Q: What does r²SCAN give for the (010) face of β-Y₂Si₂O₇ in C2/m (terminated by Y over 2 O)?
A: The occupied surface-state energy relative to the VBM is 0.32 eV, the E_CBM − E_SS (lowest unoccupied surface state) is 0.78 eV and the isotropic surface stress f (tensile positive) is 0.7 N/m.

Task: estimate the r2SCAN+U result for the (10-11) surface of CoAs2O6 in P-31m (ending in half a plane of Co over O).
Answer: occupied surface-state energy relative to the VBM 0.39 eV and isotropic surface stress f (tensile positive) -0.9 N/m

Task: estimate the r²SCAN result for the (001) surface of CaV2O6·4H2O in P-1 (ending in H over H and O).
Answer: occupied surface-state energy relative to the VBM 0.42 eV and isotropic surface stress f (tensile positive) -0.2 N/m

Task: estimate the r²SCAN result for the (010) face of orthorhombic LaGaOSe₂ in Pca2₁ (terminated by Se over Ga).
Answer: occupied surface-state energy relative to the VBM 0.43 eV and isotropic surface stress f (tensile positive) 0.5 N/m

Q: What does r2SCAN+rVV10 give for the (010) face of orthorhombic Cs₂Au₂SnS₄ in Fddd (terminated by 2 S over Cs₂Au₂Sn)?
A: The occupied surface-state energy relative to the VBM is 0.35 eV and the isotropic surface stress f (tensile positive) is -0.1 N/m.

Task: estimate the r²SCAN result for the (101) face of tetragonal GdVO₄ in I4₁/amd (terminated by Gd over 2 O).
Answer: occupied surface-state energy relative to the VBM 0.24 eV and isotropic surface stress f (tensile positive) 0.1 N/m

Q: What does r²SCAN give for the (001) face of orthorhombic Gd₂OSe₂ in Pnma (terminated by Se over Gd, Gd, O, Se and Se)?
A: The occupied surface-state energy relative to the VBM is 0.43 eV and the isotropic surface stress f (tensile positive) is -0.2 N/m.

Task: estimate the r2SCAN+U result for the (011̄2) face of rhombohedral Ba₂La₂CoTe₂O₁₂ in R3̄ (terminated by LaO over O).
Answer: occupied surface-state energy relative to the VBM 0.36 eV, E_CBM − E_SS (lowest unoccupied surface state) 0.19 eV and isotropic surface stress f (tensile positive) 0.3 N/m

Q: What does r²SCAN give for the (010) face of monoclinic Ca₂SiO₄ in P2₁/c (terminated by Ca over O, O, Ca and O)?
A: The occupied surface-state energy relative to the VBM is 0.69 eV, the E_CBM − E_SS (lowest unoccupied surface state) is 1.21 eV and the isotropic surface stress f (tensile positive) is -0.2 N/m.

Task: estimate the r²SCAN result for the (100) face of tetragonal BaMnAsF in P4/nmm (terminated by BaMnAsF over BaMnAsF).
Answer: occupied surface-state energy relative to the VBM 0.12 eV, E_CBM − E_SS (lowest unoccupied surface state) 0.11 eV and isotropic surface stress f (tensile positive) -0.2 N/m

Q: What does r²SCAN give for the (110) face of zinc-blende MgS (terminated by MgS over MgS)?
A: The occupied surface-state energy relative to the VBM is 0.23 eV and the isotropic surface stress f (tensile positive) is 0.0 N/m.

Q: What does r²SCAN give for the (01-12) surface of TlAl(SO4)2 in P-3m1 (ending in O over O, S, 2 O, O, TlAl, O and S)?
A: The occupied surface-state energy relative to the VBM is 0.42 eV and the isotropic surface stress f (tensile positive) is 0.2 N/m.

Q: What does r²SCAN give for the (103) surface of Sr3Lu2O6 in I4/mmm (ending in Sr over 2 O)?
A: The occupied surface-state energy relative to the VBM is 0.23 eV, the E_CBM − E_SS (lowest unoccupied surface state) is 1.13 eV and the isotropic surface stress f (tensile positive) is -0.1 N/m.

Task: estimate the r²SCAN result for the (101) face of high-temperature monoclinic BiPO₄ (terminated by O over O and BiP).
Answer: occupied surface-state energy relative to the VBM 0.51 eV, E_CBM − E_SS (lowest unoccupied surface state) 0.36 eV and isotropic surface stress f (tensile positive) 1.1 N/m

Q: What does r²SCAN give for the (112) face of scheelite-type SrMoO₄ (terminated by O over O)?
A: The occupied surface-state energy relative to the VBM is 0.22 eV and the isotropic surface stress f (tensile positive) is 0.4 N/m.

Task: estimate the r²SCAN result for the (001) face of triclinic CuAuF₄ in P1̄ (terminated by Au over F).
Answer: occupied surface-state energy relative to the VBM 0.36 eV and isotropic surface stress f (tensile positive) -1.1 N/m

Task: estimate the r²SCAN result for the (100) face of orthorhombic La₄O₄Se₃ in Amm2 (terminated by a half layer of LaOSe over LaO).
Answer: occupied surface-state energy relative to the VBM 0.19 eV, E_CBM − E_SS (lowest unoccupied surface state) 0.17 eV and isotropic surface stress f (tensile positive) 0.1 N/m

Task: estimate the r²SCAN result for the (100) face of monoclinic SrV₂O₆ in C2/c (terminated by a half layer of O over O, V, a half layer of O and Sr).
Answer: occupied surface-state energy relative to the VBM 0.52 eV and isotropic surface stress f (tensile positive) -0.1 N/m

Task: estimate the r²SCAN result for the (101) surface of Na2SnO3 in C2/c (ending in O over Na2SnO).
Answer: occupied surface-state energy relative to the VBM 0.38 eV, E_CBM − E_SS (lowest unoccupied surface state) 0.18 eV and isotropic surface stress f (tensile positive) 1.4 N/m

Q: What does r2SCAN+U give for the (011) face of triclinic NbVF₆ in P1̄ (terminated by F over 2 F)?
A: The occupied surface-state energy relative to the VBM is 0.32 eV and the isotropic surface stress f (tensile positive) is 0.4 N/m.

Task: estimate the r²SCAN result for the (001) face of monoclinic Bi₂P₄O₁₃ in C2/c (terminated by BiO over 2 O).
Answer: occupied surface-state energy relative to the VBM 0.19 eV, E_CBM − E_SS (lowest unoccupied surface state) 0.16 eV and isotropic surface stress f (tensile positive) 0.2 N/m

Task: estimate the r²SCAN result for the (010) face of orthorhombic CaLaFe₂O₆ in Pmn2₁ (terminated by 2 O over Ca).
Answer: occupied surface-state energy relative to the VBM 0.19 eV and isotropic surface stress f (tensile positive) -0.1 N/m

Task: estimate the r²SCAN result for the (001) face of cristobalite-type GeO₂ in P4₁2₁2 (terminated by O over Ge).
Answer: occupied surface-state energy relative to the VBM 1.47 eV and isotropic surface stress f (tensile positive) 0.4 N/m

Task: estimate the r2SCAN+U result for the (112) surface of SrMnF4 in I41/a (ending in F over 2 F).
Answer: occupied surface-state energy relative to the VBM 0.39 eV and isotropic surface stress f (tensile positive) 1.1 N/m

Q: What does r²SCAN give for the (100) face of monoclinic Ta₂MoO₆ in C2/m (terminated by Mo over O)?
A: The occupied surface-state energy relative to the VBM is 0.19 eV and the isotropic surface stress f (tensile positive) is -3.6 N/m.

Q: What does r2SCAN+U give for the (12-1) surface of BaMgMnF7 in P21/c (ending in 4 F over F)?
A: The occupied surface-state energy relative to the VBM is 0.28 eV and the isotropic surface stress f (tensile positive) is 0.5 N/m.

Q: What does r²SCAN give for the (101̄) face of monoclinic Ge(SO₃)₂ in P2₁/c (terminated by O over O and O)?
A: The occupied surface-state energy relative to the VBM is 0.69 eV and the isotropic surface stress f (tensile positive) is 0.3 N/m.

Task: estimate the r²SCAN result for the (110) face of orthorhombic ordered Ga₀.₅Al₀.₅N in Pmc2₁ (terminated by GaAlN₂ over GaAlN₂).
Answer: occupied surface-state energy relative to the VBM 0.33 eV, E_CBM − E_SS (lowest unoccupied surface state) 0.56 eV and isotropic surface stress f (tensile positive) -1.6 N/m

Task: estimate the r²SCAN result for the (110) face of wurtz-stannite Li₂CdSiS₄ (terminated by Cd over S).
Answer: occupied surface-state energy relative to the VBM 0.17 eV and isotropic surface stress f (tensile positive) 0.0 N/m

Task: estimate the r²SCAN result for the (001) face of monoclinic La₂CrO₆ in C2/c (terminated by LaO over O).
Answer: occupied surface-state energy relative to the VBM 0.22 eV and isotropic surface stress f (tensile positive) 0.5 N/m

Task: estimate the r²SCAN result for the (101̄0) face of hexagonal Ce₃AlVS₇ in P6₃ (terminated by S over S and Ce).
Answer: occupied surface-state energy relative to the VBM 0.24 eV, E_CBM − E_SS (lowest unoccupied surface state) 0.36 eV and isotropic surface stress f (tensile positive) 1.1 N/m

Q: What does r²SCAN give for the (112̄) face of monoclinic HfTeO₅ in C2/c (terminated by 2 O over O)?
A: The occupied surface-state energy relative to the VBM is 0.36 eV, the E_CBM − E_SS (lowest unoccupied surface state) is 0.25 eV and the isotropic surface stress f (tensile positive) is 2.8 N/m.